Crystal  Space group  Case  Theory  Remark  Result
PtO(SeO4)  P21/c  -  r2SCAN+rVV10  -  volume 13 Å³ per atom
CuNbO3(CO2)  P-3  -  r2SCAN+rVV10  -  density 3.92 g/cm³; energy above competing phases 104 meV/atom; cohesive energy 5.92 eV/atom
Hg6SiPo4S4  F-43m  -  r2SCAN+rVV10  -  bulk modulus 25 GPa
La3RuSn  Pnma  -  r²SCAN  the crystal is unstable  energy given off on taking up H2 1.75 eV per molecule
MnFe6Ni  P-6m2  double counting: fixed, bands: r2scan, kelvin: 600  r2SCAN+DMFT at 600 K with a fixed double counting  -  magnetic ions' share of the states at the poorer edge of the gap by DMFT, taken as 0 if there is no gap or a wide band sets it 0.00 %
AlPO4  P1  -  r²SCAN  -  magnetic moment 0.0 μB per atom
La2CuNiO5  C2/c  couplings: orders-hse06, transition: Néel, kelvin: 300  UppASD on a fit to orders in HSE06  -  frequency of the highest magnons at 300 K 53.8 THz; width of the highest magnons' line at 300 K 3.0 THz; Néel temperature that the spin dynamics takes 729 K
AlRhZrO5  P-1  -  r²SCAN  -  calculated band gap 1.8 eV
Ti3As2O9  P21  NSP calculation  r2SCAN+U+rVV10  -  volume 13 Å³ per atom
Ta2RhZn  P4mm  NSP calculation  r²SCAN  -  formation energy -0.3 eV per atom
Ag2MgSiS4  I-42m  -  HSE  -  calculated band gap 2.6 eV
Ti5Mo2  R-3m  -  r²SCAN  -  volume 16 Å³ per atom
Tl2MnF6  F-43m  -  r²SCAN  -  magnetic moment 0.0 μB per atom
Lu2In3P5  P3m1  NSP calculation  r2SCAN+rVV10  -  density 5.28 g/cm³; cohesive energy 4.17 eV/atom
GeRu2O5  C2/c  -  r²SCAN  -  calculated band gap 0.2 eV
NaLiHgO2  Cccm  -  r²SCAN  -  magnetic moment 0.0 μB per atom